First-principles data

Crystal	Case	Method	Remark	Initial-state Zn 1s binding-energy shift (relative to its element's mean in the defect-free film) [eV]	Initial-state Zn 1s binding-energy shift (relative to the same atom without the defect) [eV]
a-GaZnO (Ga:Zn = 1:5)	Zn atom (neighbours O at 1.92 and 2.05 Å; H at 1.77 Å; nearest metal Zn at 2.35 Å; 1.53 Å from the defect) at an O vacancy with one H 2.6 Å away (charge -1; as H on metal; the missing O was bonded to 1 Ga and 2 Zn; the metals nearest to the vacant site are Zn at 1.4 Å, Zn at 1.5 Å, Zn at 1.8 Å, Ga at 2.5 Å and Zn at 2.9 Å)	r2SCAN meta-GGA	not checked against measurements; a learned potential made the glass; it may ionize in a larger cell; metals trap two of the electrons, and in HSE06 such forms are almost never as stable as charge +1; without the cell's charged background, about 0.2 eV higher per unit of positive charge; with the core hole its sign may differ	1.27	1.23
a-InZnO (In:Zn = 1:2)	Zn atom (bonded to 4 O; 3.97 Å from the defect) at an O vacancy with one H 2.6 Å away (charge -1; as H on metal; the missing O was bonded to 2 In and 1 Zn; the metals nearest to the vacant site are Zn at 1.7 Å, In at 1.7 Å, In at 1.9 Å, In at 3.2 Å and Zn at 3.7 Å)	r2SCAN meta-GGA	not checked against measurements; a learned potential made the glass; metals trap two of the electrons, and in HSE06 such forms are almost never as stable as charge +1; without the cell's charged background, about 0.2 eV higher per unit of positive charge; with the core hole its sign may differ	0.25	0.12
amorphous In-Zn oxide (In:Zn = 1:3)	Zn atom (bonded to 5 O; to 4 O without the defect; 2.19 Å from the defect) at an O vacancy (charge +2; the missing O was bonded to 1 In and 2 Zn; nearest metals Zn at 2.2 Å, In at 2.2 Å, Zn at 2.2 Å, Zn at 2.5 Å and Zn at 2.8 Å)	r2SCAN meta-GGA	not checked against measurements; a learned potential made the glass; without the cell's charged background, about 0.2 eV higher per unit of positive charge; with the core hole its sign may differ	0.57	0.30
amorphous indium gallium zinc oxide with an atomic ratio of In:Ga:Zn = 3:1:2	Zn atom (bonded to 4 O; 3.93 Å from the defect) at an O vacancy holding one H (charge -1; as H on metal; the missing O was bonded to 3 In and 1 Ga; nearest metals In at 2.0 Å, Ga at 2.1 Å, In at 2.2 Å, In at 2.2 Å and Zn at 3.3 Å)	r2SCAN meta-GGA	not checked against measurements; a learned potential made the glass; it may ionize in a larger cell; metals trap two of the electrons, and in HSE06 such forms are almost never as stable as charge +1; without the cell's charged background, about 0.2 eV higher per unit of positive charge; with the core hole its sign may differ	-0.26	0.05
amorphous In-Ga-Zn oxide (In:Ga:Zn = 1:2:1)	Zn atom (with a share of the trapped electrons; neighbours O at 2.06 and 2.06 Å; nearest metal Ga at 2.95 Å; 4.62 Å from the defect) at an O vacancy holding one H (charge -1; as H on metal; the missing O was bonded to 2 In, 1 Ga and 1 Zn; nearest metals Zn at 1.9 Å, In at 2.3 Å, In at 2.3 Å, Ga at 2.5 Å and In at 3.4 Å)	r2SCAN meta-GGA	not checked against measurements; a learned potential made the glass; it may ionize in a larger cell; metals trap two of the electrons, and in HSE06 such forms are almost never as stable as charge +1; without the cell's charged background, about 0.2 eV higher per unit of positive charge; with the core hole its sign may differ	0.75	0.15
amorphous indium gallium zinc oxide with an atomic ratio of In:Ga:Zn = 2:1:3	Zn atom (neighbours O at 1.96, 1.97 and 1.98 Å; H at 1.64 Å; nearest metal Zn at 2.73 Å; 1.64 Å from the defect) at an O vacancy holding two H (charge 0; as two H on metals; the missing O was bonded to 1 Ga and 3 Zn; nearest metals Zn at 1.9 Å, Zn at 2.0 Å, Zn at 2.5 Å, Ga at 3.2 Å and Zn at 3.3 Å)	r2SCAN meta-GGA	not checked against measurements; a learned potential made the glass; with the core hole its sign may differ	0.25	0.59
amorphous indium gallium zinc oxide with an atomic ratio of In:Ga:Zn = 5:1:3	Zn atom (neighbours O at 1.95, 1.95, 1.97 and 2.09 Å; nearest metal In at 2.85 Å; 2.23 Å from the defect) at an O vacancy (charge +2; the missing O was bonded to 2 In and 2 Zn; nearest metals In at 2.1 Å, Zn at 2.2 Å, In at 2.6 Å, Zn at 2.8 Å and In at 3.4 Å)	r2SCAN meta-GGA	not checked against measurements; a learned potential made the glass; without the cell's charged background, about 0.2 eV higher per unit of positive charge; with the core hole its sign may differ	0.54	0.56
amorphous In-Ga-Zn oxide (In:Ga:Zn = 1:1:2)	Zn atom (bonded to 4 O; 3.42 Å from the defect) at interstitial H (charge -1; as H on metal; nearest metals Zn at 1.7 Å, Ga at 1.7 Å, Zn at 2.6 Å, Ga at 3.2 Å and In at 3.3 Å)	r2SCAN meta-GGA	not checked against measurements; a learned potential made the glass; usually not the lowest form at this charge; includes a lasting rearrangement of the glass; without the cell's charged background, about 0.2 eV higher per unit of positive charge; with the core hole its sign may differ	-0.52	-0.08
a-InZnO (In:Zn = 1:1)	Zn atom (bonded to 4 O; 3.36 Å from the defect) at an O vacancy holding two H (charge +2; as one H on metal and a hydroxyl; the missing O was bonded to 3 In; nearest metals In at 1.9 Å, In at 2.3 Å, In at 2.7 Å, Zn at 3.3 Å and Zn at 3.4 Å)	r2SCAN meta-GGA	not checked against measurements; a learned potential made the glass; includes a lasting rearrangement of the glass; without the cell's charged background, about 0.2 eV higher per unit of positive charge; with the core hole its sign may differ	0.17	0.07
amorphous indium gallium zinc oxide with an atomic ratio of In:Ga:Zn = 2:1:1	Zn atom (bonded to 4 O; 3.11 Å from the defect) at an O vacancy holding one H (charge -1; as H on metal; the missing O was bonded to 3 In and 1 Zn; nearest metals In at 1.8 Å, In at 2.1 Å, Zn at 2.2 Å, In at 2.3 Å and Ga at 3.2 Å)	r2SCAN meta-GGA	not checked against measurements; a learned potential made the glass; it may ionize in a larger cell; metals trap two of the electrons, and in HSE06 such forms are almost never as stable as charge +1; without the cell's charged background, about 0.2 eV higher per unit of positive charge; with the core hole its sign may differ	-0.29	-0.01
amorphous indium gallium zinc oxide with an atomic ratio of In:Ga:Zn = 2:1:2	Zn atom (bonded to 3 O; to 4 O without the defect; 1.66 Å from the defect) at an O vacancy with one H 2.1 Å away (charge -1; as H on metal; the missing O was bonded to 3 In and 1 Zn; the metals nearest to the vacant site are Zn at 1.7 Å, In at 1.7 Å, In at 2.1 Å, In at 2.6 Å and Zn at 3.6 Å)	r2SCAN meta-GGA	not checked against measurements; a learned potential made the glass; it may ionize in a larger cell; metals trap two of the electrons, and in HSE06 such forms are almost never as stable as charge +1; without the cell's charged background, about 0.2 eV higher per unit of positive charge; with the core hole its sign may differ	0.82	0.65
amorphous Ga-Zn oxide (Ga:Zn = 1:2)	Zn atom (bonded to 4 O; 2.37 Å from the defect) at an O vacancy (charge 0; the missing O was bonded to 1 Ga and 3 Zn; nearest metals Ga at 1.4 Å, Zn at 2.0 Å, Zn at 2.4 Å, Zn at 2.5 Å and Ga at 3.4 Å)	r2SCAN meta-GGA	not checked against measurements; a learned potential made the glass; includes a lasting rearrangement of the glass; with the core hole its sign may differ	-0.21	-0.92
amorphous In-Ga-Zn oxide (In:Ga:Zn = 1:1:4)	Zn atom (bonded to 5 O; 3.87 Å from the defect) at an O vacancy holding two H (charge 0; as two H on metals; the missing O was bonded to 2 In and 2 Zn; nearest metals In at 2.0 Å, Zn at 2.1 Å, Zn at 2.2 Å, In at 2.9 Å and Ga at 3.1 Å)	r2SCAN meta-GGA	not checked against measurements; a learned potential made the glass; with the core hole its sign may differ	-0.33	0.24
amorphous In-Zn oxide (In:Zn = 2:1)	Zn atom (bonded to 4 O; 3.96 Å from the defect) at an O vacancy holding one H (charge -1; as H on metal; the missing O was bonded to 2 In and 1 Zn; nearest metals In at 1.4 Å, In at 2.0 Å, Zn at 3.1 Å, Zn at 3.2 Å and In at 3.7 Å)	r2SCAN meta-GGA	not checked against measurements; a learned potential made the glass; metals trap two of the electrons, and in HSE06 such forms are almost never as stable as charge +1; includes a lasting rearrangement of the glass; without the cell's charged background, about 0.2 eV higher per unit of positive charge; with the core hole its sign may differ	0.22	0.14
amorphous indium gallium zinc oxide with an atomic ratio of In:Ga:Zn = 1:3:6	Zn atom (bonded to 4 O; 3.90 Å from the defect) at interstitial H (charge +1; as a hydroxyl; nearest metals Zn at 2.4 Å, Zn at 2.4 Å, Zn at 2.5 Å, In at 2.8 Å and Ga at 2.8 Å)	r2SCAN meta-GGA	not checked against measurements; a learned potential made the glass; includes a lasting rearrangement of the glass; without the cell's charged background, about 0.2 eV higher per unit of positive charge; with the core hole its sign may differ	0.53	0.28
a-InZnO (In:Zn = 1:5)	Zn atom (bonded to 4 O; 3.94 Å from the defect) at an O vacancy holding one H (charge -1; as H on metal; the missing O was bonded to 2 In and 2 Zn; nearest metals Zn at 1.8 Å, Zn at 2.0 Å, In at 2.3 Å, In at 2.7 Å and Zn at 3.4 Å)	r2SCAN meta-GGA	not checked against measurements; a learned potential made the glass; it may ionize in a larger cell; metals trap two of the electrons, and in HSE06 such forms are almost never as stable as charge +1; without the cell's charged background, about 0.2 eV higher per unit of positive charge; with the core hole its sign may differ	-0.15	-0.04